{"formula": "indium gallium aluminum phosphide (In₄GaAl₂P₇)", "sg": "#44", "xc": "HSE06", "a [Å]": 4.040, "lattice parameter b [Å]": 4.038, "unit-cell parameter c [Å]": 40.04}
{"formula": "intermetallic SrGa₂Al", "sg": "#62", "case": "(010) slab, 10.4-Å-thick slab", "xc": "PBEsol", "remark": "doubtful", "electronic DOS in a window of about ±0.2 eV centered on the Fermi energy [states/eV per atom]": 0.430}
{"formula": "karrooite (MgTi₂O₅)", "case": "S incorporated on the O sublattice (next to 1 Mg and 3 Ti), 1 in every 30 substituted", "xc": "PBEsol", "substitutional energy [eV]": 4.58}
{"formula": "barium scandium copper telluride (BaScCuTe₃)", "sg": "#63", "xc": "B3PW91", "computed band-gap energy [eV]": 1.29}
{"formula": "intermetallic La₂Y₃Pt₂", "sg": "#2", "xc": "OFR2", "electronic DOS in a window of about ±0.4 eV centered on the Fermi energy [states/eV per atom]": 1.147}
{"formula": "intermetallic Mg₅Zn₄", "sg": "#139", "xc": "PBEsol", "compression modulus [GPa]": 51}
{"formula": "cobalt gallium germanide (CoGaGe)", "sg": "#62", "xc": "WC", "electronic DOS in a window of about ±0.4 eV centered on the Fermi energy [states/eV per atom]": 0.595}
{"formula": "Sc₄AsS₃", "sg": "#139", "case": "(100) slab, 13.1-Å-thick slab", "xc": "WC", "computed band-gap energy [eV]": 0.00}
{"formula": "tantalum molybdenum gallium carbide (Ta₃MoGa₂C₂)", "sg": "#156", "case": "(112̄0) slab, 4.6-Å-thick slab", "xc": "r2SCAN", "mean NN distance [Å]": 2.223, "slab thickness between the outermost nuclei [Å]": 3.155, "shortest interatomic contact [Å]": 1.974}
{"formula": "SrP3", "sg": "C2/m", "case": "Sn substituting for P (site 2 of 4), 1 in 24", "xc": "r2SCAN", "computed largest eigenvalue gap in the neighborhood of the Fermi level [eV]": 0.264, "computed electronic gap between occupied and empty levels [eV]": 0.000}
{"formula": "Cd₂Zn₂S₃Te", "sg": "#156", "xc": "r2SCAN", "average volume per atom [Å³/atom]": 24.7}
{"formula": "rubidium potassium manganese fluoride (RbKMnF₆)", "sg": "#216", "xc": "r2SCAN", "maximum site-projected spin moment [Bohr magnetons]": 2.573}